First-principles data

Q: What does r²SCAN give for LaPt2B2C in I4/mmm, tetragonal?
A: The net moment is 0.00 μB per atom.

Q: What does r2SCANh give for LiAlSiS4 in C2, monoclinic?
A: The net moment is 0.00 μB per atom.

Task: estimate the r²SCAN result for Li11O4(PO4) in P2, monoclinic.
Answer: net moment 0.00 μB per atom

Q: What does r²SCAN give for CsBi2F7 in Cmm2, orthorhombic?
A: The net moment is 0.00 μB per atom.

Task: estimate the r2SCAN+rVV10 result for KNaAs2H4 in C2, monoclinic.
Answer: net moment 0.00 μB per atom

Task: estimate the r2SCAN+rVV10 result for KSr5Pt6 in P-6m2, hexagonal.
Answer: net moment 0.00 μB per atom

Task: estimate the r²SCAN result for TlLaO2 in R3m.
Answer: net moment 0.00 μB per atom

Q: What does r²SCAN give for Mg2RuH6 in P-3, trigonal?
A: The net moment is 0.00 μB per atom.

Q: What does r²SCAN give for HfOs2P2 in P-3m1, trigonal?
A: The net moment is 0.00 μB per atom.

Task: estimate the r2SCAN+rVV10 result for Mo4O11Br2 in C2, monoclinic.
Answer: net moment 0.00 μB per atom

Q: What does r²SCAN give for Mo2Al in I4/mmm, tetragonal?
A: The net moment is 0.00 μB per atom.

Task: estimate the r²SCAN result for Li2Ca4Hf9N14 in P-3m1.
Answer: net moment 0.00 μB per atom